Computed values

Compound & Symmetry & System & Method & E_vac − E_F [eV] \\
\hline
orthorhombic BiSc5Se4(011) surface & Immm & - & r²SCAN & 3.33 \\
Re5Al3 & P4/mmm & (104) surface & r²SCAN & 4.87 \\
CaLuHf2N4 & R-3m & (01-18) surface & r²SCAN & 1.77 \\
rhombohedral SnTa2Se4(0001) surface & R-3m & - & r2SCAN+rVV10 & 5.46 \\
tetragonal Mn3Co4Ge(100) surface & I4/mmm & - & r²SCAN & 4.45 \\
MgPdAs & I4/mmm & (103) surface & r²SCAN & 4.08 \\
orthorhombic HoCoSi(101) surface & Pnma & spin-unpolarized & PBEsol & 2.96 \\
ZnPt2Te2 & R-3m & (0001) surface & r2SCAN+rVV10 & 4.42 \\